DFT results

Task: estimate the r2SCAN with HSE06 band edges result for a Ba vacancy defect in BaSi6ON8 in Imm2.
Answer: (−/2−) thermodynamic transition level above the valence band edge 1.69 eV and (−/2−) thermodynamic transition level below the conduction band edge 3.93 eV

Q: What does DFT-HSE06 give for an As dopant on a Si site in moganite (SiO2) (8f (0.17, 0.25, 0.15))?
A: The (+/0) thermodynamic transition level above the valence band edge is 4.35 eV, the (+/0) thermodynamic transition level below the conduction band edge is 3.42 eV, the (0/−) thermodynamic transition level above the valence band edge is 4.50 eV and the (0/−) thermodynamic transition level below the conduction band edge is 3.28 eV.